Simulation summary

| Crystal | Symmetry | Method | Result |
|---|---|---|---|
| Nb6GeTe | Pm-3, #200 | r2SCAN | D_calc 8.90 g/cm³; energy relative to competing phases 7 meV atom⁻¹; cohesive energy of the solid 5.89 eV atom⁻¹; density of states at the Fermi energy 0.35 per eV per atom |
| BaLaMgWO5N | P1 | r2SCAN | D_calc 7.32 g/cm³; energy relative to competing phases 33 meV atom⁻¹; cohesive energy of the solid 6.23 eV atom⁻¹ |
| RhMg2Si | P63/mmc, #194 | r2SCAN | D_calc 4.48 g/cm³; energy relative to competing phases -29 meV atom⁻¹; cohesive energy of the solid 3.97 eV atom⁻¹; density of states at the Fermi energy 0.19 per eV per atom |
| W4Ta20AsS3 | P4mm, #99 | r2SCAN | D_calc 15.31 g/cm³; energy relative to competing phases 33 meV atom⁻¹; cohesive energy of the solid 7.49 eV atom⁻¹; density of states at the Fermi energy 0.69 per eV per atom |
| Ni3Co3GeP2 | P-62m, #189 | LDA | D_calc 8.44 g/cm³; energy relative to competing phases 94 meV atom⁻¹; density of states at the Fermi energy 0.71 per eV per atom |
| LiLuC2N4 | Pbcn, #60 | r²SCAN+rVV10 | D_calc 4.44 g/cm³; cohesive energy of the solid 6.00 eV atom⁻¹ |
| NbGaGe | P3212 | r²SCAN+rVV10 | D_calc 8.04 g/cm³; cohesive energy of the solid 4.94 eV atom⁻¹; density of states at the Fermi energy 0.402 per eV per atom |
| AlSi2As | I-42d | r2SCAN | D_calc 2.95 g/cm³; energy relative to competing phases 373 meV atom⁻¹; cohesive energy of the solid 3.89 eV atom⁻¹ |
| InBO2 | P-3m1 | r2SCAN | D_calc 3.86 g/cm³; cohesive energy of the solid 5.44 eV atom⁻¹ |
| CsTi2W5Si14N28 | Pm | r2SCAN | D_calc 4.86 g/cm³; energy relative to competing phases 33 meV atom⁻¹; cohesive energy of the solid 6.14 eV atom⁻¹; density of states at the Fermi energy 0.11 per eV per atom |
| Zn3BaS4 | P2, #3 | r2SCAN | D_calc 3.90 g/cm³; energy relative to competing phases 133 meV atom⁻¹; cohesive energy of the solid 3.50 eV atom⁻¹ |
| Y2Sc2SnSiO | P4/nmm | r2SCAN | D_calc 4.88 g/cm³; energy relative to competing phases 15 meV atom⁻¹; cohesive energy of the solid 5.41 eV atom⁻¹; density of states at the Fermi energy 0.41 per eV per atom |